Simulation summary

[r²SCAN] spinel CdRh2O4: atomic volume = 12.2 Å^3/atom
[PET-OMat-S (machine-learned potential)] Cs2TeO4 [I4/mmm]: bulk modulus B = 46 GPa
[GGA-PBEsol] AgZnPO4 [#82], +1.6% biaxial strain parallel to (001), zero out-of-plane strain: lowest optical phonon frequency at Γ (imaginary shown as negative) = 61.80 cm^-1, average high-frequency dielectric constant = 3.132, long-wavelength index of refraction (isotropic average) = 1.770, signed birefringence (nε − nω) = -0.015
[HSE] SrAl2S4 [#97], (110) in-plane biaxial strain of -0.8%: atomic volume = 23.4 Å^3/atom
[r2SCAN+rVV10] Mn3Co4Si [I4/mmm]: atomic volume = 11.1 Å^3/atom
[GGA-PBEsol] Au2HgSiS2Se2 [C2]: effective mass of electrons = 0.42 m_e
[B1WC] NaPtPS4 [I4/mcm], at 1 GPa: calculated min. direct gap = 2.798 eV
[MACE-MPA-0 (machine-learned potential)] SbAlO2S [#99] (remark: without LO-TO splitting): highest Γ-point phonon frequency = 513 cm^-1
[HSE] Li4OI2 [#139]: calculated energy gap = 5.46 eV
[sX-LDA] ScSn2TaO6 [Amm2]: calculated min. direct gap = 3.045 eV
[r2SCAN+D3(BJ)] ScIn3AlN5 [R3m], +3% uniaxial strain along [1-100], other dimensions held: ΔE vs. the undeformed cell = 9.477 meV per atom, tension-positive uniaxial stress = 6.996 GPa
[r²SCAN] γ-Si3N4 [#227], +3% biaxial strain parallel to (111), zero out-of-plane strain: lowest optical phonon frequency at Γ (imaginary shown as negative) = 294.5 cm^-1
[HSE] PbGe4SSe4 [#160]: formation energy = -0.24 eV atom⁻¹
[PBEsol+D3] ordered Hg0.5Zn0.5S0.25Te0.75 [#6]: atomic volume = 28.4 Å^3/atom
[HSEsol] Mn6Bi3Se2S [#12] (remark: not the ground state): calculated energy gap = 0.00 eV
[r²SCAN] Ag2HgSiSeTe3 [#8] (remark: without LO-TO splitting): highest Γ-point phonon frequency = 408 cm^-1
[r²SCAN] ScTiSnN [#186]: ρ(300 K) = 20.1 micro-ohm cm
[HSE] ordered CdS0.75Te0.125Se0.125 [#6], lattice parameters set to Hg8S6TeSe values: calculated min. direct gap = 1.826 eV
[HSE12] Ga3Al3P4As2 [#156]: calculated energy gap = 2.37 eV
[r2SCAN+rVV10] MgYAu2Ga2 [#164]: electronic density of states near the Fermi level (within about 0.2 eV) = 0.430 states/eV per atom
[vdW-DF-C09] L12 Pt3Ni [#221], shear strain of +6.75% between the [110] and [001] directions: electronic density of states near the Fermi level (within about 0.2 eV) = 1.565 states/eV per atom, average band velocity magnitude at EF = 2.934 10⁵ m/s, DOS spin polarization near EF = -41.98 %, maximum local spin moment = 0.692 Bohr magnetons, shear component of the stress tensor = 8.343 GPa
[GGA-PBEsol] ZnSc2In [Pmmm]: free-carrier plasma energy in the c direction = 2.772 eV, orientationally averaged ρλ figure of merit = 18.71 10⁻¹⁶ Ω m², basal-plane ρλ = 18.02 10⁻¹⁶ Ω m², ρ0λ along c = 20.25 10⁻¹⁶ Ω m², ν (Hill average) = 0.274, longitudinal acoustic velocity (polycrystalline average) = 4.874 km/s
[MACE-MPA-0 (machine-learned potential)] Ag2Al [#36] (remark: without LO-TO splitting): highest Γ-point phonon frequency = 233 cm^-1
[vdW-DF-C09] Ca2ZnO2ClBr [#107]: atomic volume = 17.0 Å^3/atom